First-principles data

crystal	symmetry	system	theory	remark	result	measured
Sr2Ni2Ru2Si3Ge	C2	biaxially strained by -1.5% in the (001) plane	HSE12s+SOC	-	average DOS within approximately ±0.2 eV of the Fermi level 0.241 states/eV per atom; elastic strain energy 5.025 meV atom⁻¹; mean in-plane normal stress in the tension-positive convention -3.223 GPa	-
ordered Sn0.25Si0.125Ge0.625	Cm	biaxially strained by +3% in the (001) plane	DFT (r2SCAN)	-	V/N 26.3 Å3/atom	-
ordered HgSe0.25Te0.75	Pmm2	-	Stillinger-Weber (force field)	-	wavenumber of the lowest-lying optical phonon at the Brillouin zone centre (negative if imaginary) 38.81 cm-1	-
Sc2AlF9	P-3m1	-2.4% biaxial strain in the (0001) plane	DFT (LDA)	-	calculated band gap 6.59 eV	-
BaPd2Al	Pmmn	-	PET-OMat-S (machine-learned potential)	-	wavenumber of the lowest-lying optical phonon at the Brillouin zone centre (negative if imaginary) 55.11 cm-1	-
Zr4RuPd	P4/mmm	-	SevenNet-l3i5 (machine-learned potential)	doubtful: it relaxed to a cell whose proportions differ from the given one's by over 8%; without LO-TO splitting	highest phonon wavenumber at q = 0 (without LO–TO splitting) 178 cm-1	-
CaTiF5	C2/c	-	DFT (LDA)	doubtful: it includes the strain energy of another functional's geometry	enthalpy of formation -3.74 eV atom⁻¹	-
In2Al5P3Bi4	R3m	on the lattice of In2Al5P3Sb4	DFT (r2SCAN)	-	wavenumber of the lowest-lying optical phonon at the Brillouin zone centre (negative if imaginary) 12.73 cm-1	-
Cs2BaH4	I4/mmm	-	OFR2	-	enthalpy of formation -0.33 eV atom⁻¹	-
CuCd2GaSe4	I-42m	-	PET-OMAD-S (machine-learned potential)	-	mean κ_lat (T = 300 K) 4.339 W/m-K; κ_L perpendicular to c at room temperature 4.444 W/m-K; κ_L,c(300 K) 4.129 W/m-K; isotropic average of the lattice thermal conductivity tensor at room temperature in the absence of isotopic disorder 4.385 W/m-K	-
NbRuAs	F-43m	-	PET-MAD-S 1.6 (machine-learned potential)	-	compression modulus 172 GPa	-
SrInF5	P-1	-	DFT-PBEsol	-	enthalpy of formation -3.00 eV atom⁻¹	-
InPO4	Cmmm	-	hybrid DFT (HSE06)	-	calculated band gap 3.13 eV	InPO4 (orthorhombic, Cmcm): band gap = 4.5 eV
chalcopyrite cadmium tin arsenide	I-42d	biaxially strained by -0.8% in the (110) plane	HSEsol	-	calculated minimum direct band gap 0.215 eV	unstrained CdSnAs2 (chalcopyrite, I-42d): band gap = 0.26 eV (0 K)
Ag2In2SeSTe2	C2	-	DFT-PBEsol	-	V/N 29.0 Å3/atom	-
YPdAu4	R3m	-	DFT-PBEsol	-	average DOS within approximately ±0.2 eV of the Fermi level 0.476 states/eV per atom; ħω_p (directional average) 4.090 eV; ω_p (basal plane) 4.305 eV; unscreened plasma frequency along c 3.622 eV; (ρλ)_avg over directions 15.55 10⁻¹⁶ Ω m²; (ρλ)_ab 14.43 10⁻¹⁶ Ω m²	-
stannite Cu2HgSiTe4	-	-	DFT (LDA)	-	wavenumber of the lowest-lying optical phonon at the Brillouin zone centre (negative if imaginary) 37.59 cm-1	-
cubic SrTiO3	Pm-3m	-	HSE06+BSE	-	binding energy of the first direct exciton 0.385 eV; n(589 nm) with excitonic effects 2.495	refractive index = 2.49
BaSr3Ni4Si4	I4mm	biaxially strained by +1.5% in the (100) plane	r2SCAN+SOC	-	average DOS within approximately ±0.4 eV of the Fermi level 0.657 states/eV per atom; elastic strain energy 2.095 meV atom⁻¹; mean in-plane normal stress in the tension-positive convention 0.892 GPa	-
MgCd2Hg2Se5	I-4m2	-	hybrid DFT (HSE06)	-	wavenumber of the lowest-lying optical phonon at the Brillouin zone centre (negative if imaginary) 23.34 cm-1	-
HgZn5S3Se3	P3m1	-	PET-OMat-S (machine-learned potential)	-	enthalpy of formation -0.63 eV atom⁻¹	-
Mg5ZnO6	P-4m2	pressure: 1.5 GPa	DFT-PBEsol	without LO-TO splitting	highest phonon wavenumber at q = 0 (without LO–TO splitting) 707 cm-1	-
TiAu2	I4/mmm	uniaxial strain ε = +1.6% along [100]	DFT (r2SCAN)	-	magnetic moment per atom 0.18 Bohr magnetons per atom	-
NaY2AgSe4	P2/m	-1% uniaxial strain along [010]	DFT (r2SCAN)	-	calculated band gap 1.93 eV	-